Crystal	Space group	System	Functional	Remark	Surface energy γ [J/m²]	experiment
Mg2Zn3SSe4	Imm2, no. 44	(1 0 0) facet, 8.0 Å slab	HISS	doubtful: it includes the strain energy of another functional's geometry	0.45	-
LaGa3Al	I4mm, no. 107	(1 0 0) facet, 4.5 Å slab	r2SCAN	-	0.84	-
Nb2Ru3Al	P4/mmm	(110) surface, 4.4 Å film	HSE06	doubtful: it includes the strain energy of another functional's geometry	2.34	-
Zr2CrZn	P4/mmm	(110) surface, 6.9 Å film	r2SCAN+rVV10	doubtful: the reference from which the result counts may be unsound	1.68	-
LiCdPSe4	I-4, no. 82	(1 0 0) facet, 6.2 Å slab	LDA	doubtful: it includes the strain energy of another functional's geometry	0.31	-
ordered MgZr0.5Ti0.5	P4mm, no. 99	(1 1 0) facet, 6.3 Å slab	SCAN+rVV10	doubtful: it includes the strain energy of another functional's geometry	1.48	-
MnP-type nickel monosilicide	Pnma, no. 62	(0 0 1) facet, 13.8 Å slab	HSEsol	doubtful: it includes the strain energy of another functional's geometry	2.22	-
ordered Sn0.5Ge1.5C	P3m1, no. 156	(11-20) facet, 7.2 Å slab	r2SCAN	-	0.98	-
LuAlSi	Cmcm, no. 63	(1 0 0) facet, 7.9 Å slab	optB88-vdW	doubtful: it includes the strain energy of another functional's geometry	1.45	-
sodium copper trifluoride	Pnma, no. 62	(0 0 1) facet, 8.1 Å slab	SevenNet-0+D3(BJ) (machine-learned potential)	doubtful: the cells may differ in a second way, such as a distortion that only some of them made, so their differences needn't come from the stated change	0.49	-
NbPt4Pd2	C2/m, no. 12	(1 1 0) facet, 10.7 Å slab	HSE06	doubtful: it includes the strain energy of another functional's geometry	1.96	-
Y6C2N	C2/m, no. 12	(0 1 0) facet, 7.1 Å slab	PET-MAD-S 1.6 (machine-learned potential)	-	1.31	-
TiTaMo4	Cmmm, no. 65	(0 1 0) facet, 19.1 Å slab	HSE06	doubtful: it includes the strain energy of another functional's geometry	4.36	-
Mo2C	Pnnm	(110) surface, 10.4 Å film	HSE06	doubtful: it includes the strain energy of another functional's geometry	2.98	-
Ti3AuAl2	P4/mmm	(110) surface, 8.0 Å film	MACE-MPA-0 (machine-learned potential)	-	1.57	-
InGa4AsSb4	R3m, no. 160	(11-20) facet, 4.3 Å slab	PBEsol	-	0.42	-
YAuSi	P-6m2, no. 187	(11-20) facet, 6.4 Å slab	PBEsol	-	1.61	-
Pd2AuCuSn4	P-3m1, no. 164	(11-20) facet, 10.3 Å slab	HSE06	doubtful: it includes the strain energy of another functional's geometry	0.91	-
Co3PdNi3	I4mm, no. 107	(1 0 0) facet, 6.3 Å slab	PBEsol	-	2.55	-
ordered ZnSe0.5Te0.5	I-42d, no. 122	(1 1 0) facet, 18.6 Å slab	r2SCAN	-	0.36	-
Mg5ZnGa6	Immm, no. 71	(0 0 1) facet, 12.7 Å slab	N12	doubtful: it includes the strain energy of another functional's geometry	0.86	-
Li2CuSn2	I4_1/amd, no. 141	(0 0 1) facet, 9.6 Å slab	r2SCAN	-	0.98	-
Mg2LaZn2	I4/mmm	(100) surface, 4.3 Å film	PET-OMat-S (machine-learned potential)	-	0.82	-
Rb2H2Te	C2/c, no. 15	(0 1 0) facet, 8.9 Å slab	HSE06	-	0.19	-
rutile MgF2	P42/mnm	(101) surface, 12.8 Å film	HSE06	-	0.76	-
orthorhombic nickel germanide	-	(0 0 1) facet, 11.5 Å slab	r2SCAN	-	1.59	-
indium	P6_3/m, no. 176	(10-10) facet, 10.1 Å slab	PBEsol	-	0.38	In (I4/mmm): mean surface energy = 0.63 J/m² (generally measured just below the melting point)
NbNi2Zn3	P4/mmm, no. 123	(1 1 0) facet, 8.1 Å slab	LDA	doubtful: it includes the strain energy of another functional's geometry	2.43	-
CoCuSn2	P-3m1	(10-10) surface, 6.9 Å film	PET-OMat-S (machine-learned potential)	-	0.93	-
YScAuAg	F-43m, no. 216	(1 1 0) facet, 9.8 Å slab	HSE06	doubtful: it includes the strain energy of another functional's geometry	1.07	-
Na2ZrTeO6	R-3, no. 148	(11-20) facet, 8.3 Å slab	SevenNet-l3i5+D3(BJ) (machine-learned potential)	-	1.44	-
Ti2ZnN MAX phase	-	(10-10) facet, 10.3 Å slab	PET-MAD-S 1.6 (machine-learned potential)	-	2.50	-